Simulation summary

crystal	symmetry	system	method	remark	result
famatinite-type Cu3AsSe4	-	isolated Sn impurity	r2SCAN meta-GGA	it replaces As	dissolution energy at saturation -0.02 eV; solute-induced volume change 6.9 Å³ per solute atom
Ce2PtIn8	P4/mmm	dilute Cu solute	r2SCAN meta-GGA	it replaces Pt	dissolution energy at saturation 0.10 eV; solute-induced volume change -1.3 Å³ per solute atom
Zr3CuO	Cmcm, No. 63	isolated Fe impurity	r2SCAN meta-GGA	it replaces Cu	dissolution energy at saturation 0.13 eV; solute-induced volume change -1.1 Å³ per solute atom; magnetic moment of the solute atom 2.0 Bohr magnetons
L12 scandium trialuminide	-	isolated La impurity	r2SCAN meta-GGA	it replaces Sc	dissolution energy at saturation 1.30 eV; solute-induced volume change 17.8 Å³ per solute atom
anti-ThCr2Si2-type La2BiO2	-	isolated Co impurity	r2SCAN meta-GGA	it replaces Bi	dissolution energy at saturation 1.59 eV; solute-induced volume change -3.1 Å³ per solute atom; magnetic moment of the solute atom 2.0 Bohr magnetons
trititanium aluminide	Pmmn, No. 59	isolated Si impurity	r2SCAN meta-GGA	it replaces Al	dissolution energy at saturation 0.32 eV; solute-induced volume change -5.7 Å³ per solute atom
TaPd	P4/nmm, No. 129	isolated P impurity	r2SCAN meta-GGA	it replaces Pd	dissolution energy at saturation 1.84 eV; solute-induced volume change -0.8 Å³ per solute atom
CuAl2-type dichromium boride	-	isolated Si impurity	r2SCAN meta-GGA	it replaces Cr	dissolution energy at saturation 0.70 eV; solute-induced volume change 0.7 Å³ per solute atom
C54 TiSi2	Fddd	dilute Sr solute	r2SCAN meta-GGA	it replaces Ti	dissolution energy at saturation 5.48 eV; solute-induced volume change 23.7 Å³ per solute atom
C54 titanium digermanide	-	isolated Fe impurity	r2SCAN meta-GGA	it replaces Ge	dissolution energy at saturation 1.24 eV; solute-induced volume change -0.3 Å³ per solute atom; magnetic moment of the solute atom 3.0 Bohr magnetons
H-phase Ti2AlC	-	dilute N_C center	r2SCAN meta-GGA	-	dissolution energy at saturation -0.19 eV; solute-induced volume change -4.2 Å³ per solute atom
AlTi3N4	Pm-3m	dilute Cu solute	r2SCAN meta-GGA	it replaces Al	dissolution energy at saturation -1.29 eV; solute-induced volume change 1.9 Å³ per solute atom
C40 VSi2	P6422	dilute Ga solute	r2SCAN meta-GGA	it replaces Si	dissolution energy at saturation 0.41 eV; solute-induced volume change 3.1 Å³ per solute atom
SrAl4	I4/mmm, No. 139	isolated Mn impurity	r2SCAN meta-GGA	it replaces Al	dissolution energy at saturation 0.38 eV; solute-induced volume change -2.5 Å³ per solute atom; magnetic moment of the solute atom 3.8 Bohr magnetons
Ti7NbN8	Fm-3m	dilute Ni solute	r2SCAN meta-GGA	it replaces Nb	dissolution energy at saturation 0.88 eV; solute-induced volume change -3.4 Å³ per solute atom; magnetic moment of the solute atom 1.4 Bohr magnetons
CuAu-type NiPt	-	isolated As impurity	r2SCAN meta-GGA	it replaces Ni	dissolution energy at saturation 0.81 eV; solute-induced volume change 5.3 Å³ per solute atom
ScZrMo4	F-43m, No. 216	isolated Si impurity	r2SCAN meta-GGA	it replaces Mo	dissolution energy at saturation 0.94 eV; solute-induced volume change -3.5 Å³ per solute atom
B2 nickel monoaluminide	-	isolated Co impurity	r2SCAN meta-GGA	it replaces Ni	dissolution energy at saturation 0.14 eV; solute-induced volume change 0.0 Å³ per solute atom; magnetic moment of the solute atom 1.1 Bohr magnetons
Ni3PdSi4	P21/m	dilute P solute	r2SCAN meta-GGA	it replaces Si	dissolution energy at saturation 0.37 eV; solute-induced volume change -0.2 Å³ per solute atom
eta-Mo3Fe3N	Fd-3m, No. 227	isolated Sn impurity	r2SCAN meta-GGA	it replaces Fe	dissolution energy at saturation 0.37 eV; solute-induced volume change 7.3 Å³ per solute atom
TiW	Fd-3m, No. 227	isolated Si impurity	r2SCAN meta-GGA	it replaces W	dissolution energy at saturation 1.19 eV; solute-induced volume change -3.2 Å³ per solute atom
AlTiN2	P4/mmm, No. 123	isolated Si impurity	r2SCAN meta-GGA	it replaces Ti	dissolution energy at saturation 1.25 eV; solute-induced volume change -3.9 Å³ per solute atom
CaPd2P2	I4/mmm	dilute Sn solute	r2SCAN meta-GGA	it replaces P	dissolution energy at saturation 0.94 eV; solute-induced volume change 15.2 Å³ per solute atom
ruthenium(IV) oxide	P4_2/mnm, No. 136	isolated W impurity	r2SCAN meta-GGA	it replaces Ru	dissolution energy at saturation 0.17 eV; solute-induced volume change 3.5 Å³ per solute atom
MnP-type NiSi	Pnma	dilute Ga solute	r2SCAN meta-GGA	it replaces Si	dissolution energy at saturation 0.13 eV; solute-induced volume change 1.9 Å³ per solute atom
Ba2IrO4	I4/mmm, No. 139	isolated Cu impurity	r2SCAN meta-GGA	it replaces Ir	dissolution energy at saturation -0.25 eV; solute-induced volume change 2.7 Å³ per solute atom; magnetic moment of the solute atom 0.7 Bohr magnetons
Zr3Se	Pnma, No. 62	dilute F_Se center	r2SCAN meta-GGA	-	dissolution energy at saturation 1.79 eV; solute-induced volume change -0.9 Å³ per solute atom
C40 NbSi2	P6222	dilute P solute	r2SCAN meta-GGA	it replaces Si	dissolution energy at saturation 0.46 eV; solute-induced volume change -1.3 Å³ per solute atom
C14 Laves phase Mg2Cu3Si	-	isolated As impurity	r2SCAN meta-GGA	it replaces Si	dissolution energy at saturation 0.80 eV; solute-induced volume change 3.8 Å³ per solute atom
V5SiC2	I4/mcm, No. 140	isolated Co impurity	r2SCAN meta-GGA	it replaces Si	dissolution energy at saturation 1.04 eV; solute-induced volume change -1.3 Å³ per solute atom
Sr2CoScAsO3	P4/nmm	dilute La solute	r2SCAN meta-GGA	it replaces Sr	dissolution energy at saturation 0.35 eV; solute-induced volume change -1.5 Å³ per solute atom
CrB-type vanadium monoboride	-	isolated Cu impurity	r2SCAN meta-GGA	it replaces V	dissolution energy at saturation 2.12 eV; solute-induced volume change 0.3 Å³ per solute atom